Computed values

CuAu-ordered CuInSe$_2$
functional: r²SCAN+rVV10
D$_{calc}$: 5.77 g cm⁻³
signed distance to the hull of all other phases (positive above): -31 meV per atom
E$_{coh}$: 3.58 eV per atom
density of states at the Fermi level: 0.00 per eV per atom
measured: CuInSe2 (I-42d): cohesive energy = 3.239 eV per atom (heat of atomization); CuInSe2 (chalcopyrite, I-42d): density = 5.77 g/cm³

Zn$_2$GeTe$_4$ (I-42m), (101) facet
functional: r²SCAN+rVV10
surface energy γ: 0.40 J/m2